Simulation summary

Mg3Au (space group P63/mmc) | GGA-PBEsol | D(E) averaged from about 0.2 eV below to about 0.2 eV above EF 0.304 states/eV per atom
trigonal SrAl2Si2 (space group No. 164) | PBE+D3 | D(E) averaged from about 0.2 eV below to about 0.2 eV above EF 0.135 states/eV per atom
orthorhombic NiSi (space group No. 59), -4.5% strain along the [001] axis, no transverse cell relaxation | MS2 | D(E) averaged from about 0.2 eV below to about 0.2 eV above EF 0.240 states/eV per atom | Fermi-surface average of vF 6.191 10⁵ m/s | E_strain 38.89 meV per atom | σ (uniaxial, tension positive) -26.63 GPa
orthorhombic TiIrGe2 (space group No. 31), same cell size and shape as TiNiGe2 | GGA-PBEsol | D(E) averaged from about 0.2 eV below to about 0.2 eV above EF 0.510 states/eV per atom
trigonal CoCuAl (space group No. 156) | GGA-PBE | D(E) averaged from about 0.2 eV below to about 0.2 eV above EF 0.888 states/eV per atom | Fermi-surface average of vF 2.502 10⁵ m/s | spin polarization around the Fermi energy -53.93 % | largest single-site spin moment (m_max) 1.240 μB
MgCu2 (space group I4/mmm), -1.5% uniaxial strain along [100] | GGA-PBE | D(E) averaged from about 0.2 eV below to about 0.2 eV above EF 0.317 states/eV per atom | Fermi-surface average of vF 10.51 10⁵ m/s | σ (uniaxial, tension positive) 0.613 GPa
tetragonal ScTiCu2 (space group No. 123) | GGA-PBEsol | D(E) averaged from about 0.2 eV below to about 0.2 eV above EF 1.104 states/eV per atom | Fermi-surface average of vF 2.385 10⁵ m/s | spin polarization around the Fermi energy 23.32 % | largest single-site spin moment (m_max) 0.369 μB
hexagonal Mn3Rh2Al3 (space group No. 187) | GGA-PBE | D(E) averaged from about 0.2 eV below to about 0.2 eV above EF 0.714 states/eV per atom | spin polarization around the Fermi energy -19.77 % | largest single-site spin moment (m_max) 3.484 μB